Sr6AuN [C2/m], neutral Sr interstitial, 32-atom cell by HSE06 → near-Fermi-level density of states (DOS, window half-width ≈ 0.4 eV) 0.618 states/eV per atom